First-principles data

MnPtAu (space group #44) by r2SCAN => ΔEf -0.42 eV/atom
Rh2Au2Hg2Cd3 (space group Cmmm) by r2SCAN => ΔEf -0.09 eV/atom
Li2VF6 (space group P42/mnm) by r2SCAN+rVV10 => ΔEf -3.24 eV/atom
Y2Nb2O7 (space group #109) by r2SCAN => ΔEf -3.31 eV/atom
SmScS3 (space group Pnma) by r2SCAN => ΔEf -2.32 eV/atom
Zn18NiS18 (space group #156) by HSE06 => ΔEf -0.90 eV/atom
La2W3O12 (space group Pbcn) by HSE06 => ΔEf -2.70 eV/atom [measured: La2W3O12 (C2/c): formation enthalpy = -4540 kJ/mol]
Cu6HfWTe4Se4 (space group #216) by r2SCAN => ΔEf -0.41 eV/atom
mercury ferrite (space group #227) by r2SCAN+rVV10 => ΔEf -1.27 eV/atom
CePt4Ga (space group #65) by r2SCAN => ΔEf -0.95 eV/atom
LiSi2As3 (space group #9) by r2SCAN+rVV10 => ΔEf -0.26 eV/atom
CuGePSe (space group #160) by r2SCAN => ΔEf -0.20 eV/atom
CaMgBe2Te4 (space group I-4) by r2SCAN+rVV10 => ΔEf -0.81 eV/atom
Bi4Ti9O18 (space group #2) by PBEsol => ΔEf -2.64 eV/atom
Nb6Sb3Te11 (space group R3m) by r2SCAN+rVV10 => ΔEf -0.48 eV/atom
Pb2AlTaO6 (space group #225) by r2SCAN => ΔEf -2.43 eV/atom
AgAuSc2O4 (space group #13) by r2SCAN+rVV10 => ΔEf -2.51 eV/atom
Mg8AlSi7As16 (space group P-4) by r2SCAN => ΔEf -0.42 eV/atom
In2N2HCl (space group #164) by HSE06+D3 => ΔEf -0.38 eV/atom
MnPd2 (space group #62) by r2SCAN => ΔEf -0.45 eV/atom
HfRu8Si7 (space group #123) by r2SCAN => ΔEf -0.69 eV/atom
CsGa(NH2)F3 (space group #19) by HSE06 => ΔEf -1.82 eV/atom
Cu24PaAs7S32 (space group #111) by r2SCANh => ΔEf -0.38 eV/atom
Sr4Ag6HgCd(AsO4)6 (space group #2) by r2SCANh => ΔEf -1.55 eV/atom
Ca5Ag12CdTe12 (space group P-1) by HSEsol => ΔEf -0.73 eV/atom
Cu2Ga2W3MoO16 (space group #1) by HSE06 => ΔEf -1.80 eV/atom
RbNaBa5Sc4Sn4 (space group #107) by r2SCAN+rVV10 => ΔEf -0.55 eV/atom
TiNbTe4 (space group C2/m) by r2SCAN+D4 => ΔEf -0.69 eV/atom
Tl3HgRu4O14 (space group #166) by r2SCAN => ΔEf -1.00 eV/atom
MgCdPtO4 (space group #91) by r2SCAN => ΔEf -1.56 eV/atom
LuAlO3 (space group Ia-3) by r2SCAN => ΔEf -3.57 eV/atom
Sc6Zr2Ta2C9 (space group #2) by r2SCAN => ΔEf -0.76 eV/atom